Simulation summary

Crystal, Case, Method, d_min(S-Mo) at the S solute [Å], net Bader charge of the S solute [e], Site volume of the S solute from Voronoi tessellation [Å³]
S-doped Σ13 (431)[-111] symmetric tilt grain boundary in bcc Mo, "ground-state solute position, one solute per 1.01 nm² of boundary", r²SCAN, 2.31, -1.24, 13.0